{"formula": "Ge(100)-(2×1), with one H on each dimer atom", "case": "Cl atom (in ClFH; bonded to H and F) of reacted ClF3 (split into ClF (on H) and 2 × F (on Ge)), coverage 0.78 per nm²", "xc": "PBEsol ΔSCF on r2SCAN+rVV10 geometries", "remark": "not checked against measurements; other products may be lower; less sure, as electrons probably drifted into a level that the hole pulls down", "core-level Cl 2p3/2 binding-energy shift (relative to Cl bonded to 3 F in gaseous ClF3) [eV]": -8.81}